With r²SCAN, we obtain for Fe8N7 in P-42m, no. 111 a heat of formation of 0.0 eV/atom.
Calculations on tialite (aluminum titanate) with HSE06 yield a volume per atom of 10 Å³/atom.
Calculations on Rb3GdI6 in P21/c, no. 14 with PBE yield a highest magnetic moment on any atom of 6.91 μB, a volume magnetization μ0M of 0.16 T and a min(E_non-FM) − EFM of 0.0 meV per magnetic atom.
With r²SCAN, we obtain for B19 TiPd in Pmma, no. 51 a theoretical density of 8.25 g/cc, a decomposition energy (negative if stable) of 5 meV per atom, a crystal binding energy relative to isolated atoms of 4.94 eV/atom and a density of states at the Fermi level of 0.91 per eV per atom.
With PBE, we obtain for Cr5RuB4 in P4/m, no. 83 a total magnetic moment per atom of 0.0 Bohr magnetons per atom.
With r2SCAN+rVV10, we obtain for Li3ScBi2 in Ibam a total magnetic moment per atom of 0.0 Bohr magnetons per atom.
Calculations on TiNb2Os3 in P2/m, no. 10 with r²SCAN yield a total magnetic moment per atom of 0.0 Bohr magnetons per atom.
With r²SCAN, we obtain for ordered Mg2.5Cd0.5Bi2 in R3m, no. 160 a decomposition energy (negative if stable) of 24 meV per atom and a density of states at the Fermi level of 0.09 per eV per atom.